Calculated properties

Crystal; System; Theory; Remark; Result
the Σ39 (752)[-111] symmetric tilt grain boundary in bcc Mo; -; RPBE; not checked against measurements; work of separation 3.74 J/m²
Σ29 (423)[11-2] symmetric tilt grain boundary in CsCl-type IrAl; -; r²SCAN; not checked against measurements; work of separation 3.37 J/m²
the Σ51 (117)[1-10] symmetric tilt grain boundary in CsCl-type RuAl; -; RPBE; not checked against measurements; work of separation 3.32 J/m²
Rh-Rh contact between fcc (111) faces with interfacial H at 7.1 at/nm²; listed from the bottom up, close-packed rows parallel, the two leads aligned; RPBE; "the same calculation in r2SCAN missed its lab check; an idealized interface"; work of separation (at the weakest cut) 2.82 J/m²
Σ35 (513)[11-2] symmetric tilt grain boundary in bcc W; -; RPBE; not checked against measurements; work of separation 4.30 J/m²
the Σ3 (111)[1-10] symmetric tilt grain boundary in bcc Nb; -; GGA-PBEsol; "not checked against measurements; a lower structure of the clean boundary exists"; work of separation 3.83 J/m²
the Σ5 (790)/(11 -3 0)[001] asymmetric tilt grain boundary in bcc Ta; -; GGA-PBEsol; not checked against measurements; work of separation 4.00 J/m²
diamond-structure Ge asymmetric tilt GB (Σ = 3, GB planes (55-7) and (-1-13), tilt axis [1-10]); -; HSE06; "not checked against measurements; a lower structure may exist; may not be converged; may depend on the cell's size"; work of separation 1.86 J/m²
the Σ39 (111) twist grain boundary in fcc Al; -; GGA-PBEsol; not checked against measurements; work of separation 1.68 J/m²
Σ21 [11-2] symmetric tilt grain boundary with a (4-21) boundary plane in fcc copper; -; r²SCAN; not checked against measurements; work of separation 2.93 J/m²
the Σ3 (110) twist grain boundary in diamond-cubic C; -; r²SCAN; not checked against measurements; work of separation 6.31 J/m²
CsCl-type NiAl(110)/12.1 C atoms per nm²/CsCl-type NiAl(110) junction; listed from the bottom up, close-packed rows parallel; RPBE; "the same calculation in r2SCAN missed its lab check; an idealized interface"; work of separation (at the weakest cut) 1.62 J/m²
Σ61 (650)[001] symmetric tilt grain boundary in diamond-cubic Si; -; GGA-PBEsol; "not checked against measurements; may depend on the cell's size"; work of separation 2.69 J/m²
[1-100](33-61) STGB of hcp Ru; -; GGA-PBEsol; "not checked against measurements; may depend on the cell's size"; work of separation 6.05 J/m²
Σ89 (850)[001] symmetric tilt grain boundary in fcc Ir; -; r²SCAN; not checked against measurements; work of separation 4.59 J/m²
the Σ17 (334)[1-10] symmetric tilt grain boundary in fcc Ag; -; RPBE; "not checked against measurements; a lower structure may exist; the cut leaves faces that lie above the crystal's plain ones; may depend on the cell's size"; work of separation 1.02 J/m²